Simulation summary

## KGdMnSe$_{3}$ in Cmcm
r²SCAN+rVV10 results
electron m* (∥ c): 2.9 m_e
electron effective mass along [100]: 3.0 m_e
effective mass of electrons along the crystallographic b axis: 20 m_e

## MnSnVCl$_{6}$ in P$\bar{3}$1c
r²SCAN+U+rVV10 results
m$_{n}$* parallel to the (001) plane: 1.3 m_e
electron m* (∥ c): 0.88 m_e

## Mn$_{15}$O$_{28}$ in P$\bar{1}$
r²SCAN+U results
conduction-band effective mass at 2° to the b direction: 1.0 m_e
effective electron mass at 9° to the ab-plane normal: 7.3 m_e
conduction-band effective mass 11° off the bc-plane normal: 10 m_e

## Li2CuNiF6 in P21/c
r²SCAN+U results
effective mass of electrons along the crystallographic b axis: 4.7 m_e